[LAK on r2SCAN geometries] InGaZnO₄ (amorphous, quench rate = 270 K/ps), H atom (neighbours Zn at 1.83 Å (which has 5 O), Ga at 2.04 Å (4 O); nearest O at 2.30 and 2.33 Å) with the most spin in its sphere at interstitial H (charge 0; as H on metal; nearest metals Zn at 1.8 Å, Ga at 2.0 Å, Zn at 2.7 Å, In at 3.1 Å and Ga at 3.1 Å) (remark: a learned potential made the glass; the structure isn't a minimum in HSE06; this form is never the stable one in HSE06): ¹H isotropic hyperfine parameter a = 986 MHz, smallest-magnitude principal value of the ¹H hyperfine tensor = 981 MHz, principal hyperfine parameter Aii of ¹H (second largest in magnitude) = 986 MHz, ¹H hyperfine coupling tensor principal component (largest in magnitude) = 991 MHz